Calculated properties

We ran WC on rhombohedral Hf (R-3m) and found that its density of states N(E) averaged over approximately EF ± 0.2 eV is 1.058 states/eV per atom and its avg. Fermi velocity vF is 3.629 10⁵ m/s.